## ZnIn₂GeN₄ in I-42m, No. 121, (100)-oriented surface, 4.8-Å-thick slab
HISS results
remark: doubtful: it includes the strain energy of another functional's geometry
surface energy: 2.88 J/m2

## Sc₂AuAg₃ in P4mm, No. 99, tungsten-for-scandium substitution (next to 9 Ag and 1 Au), 1/8 substitution
r2SCAN results
density of states within about 0.4 eV of the Fermi level: 0.361 states/eV per atom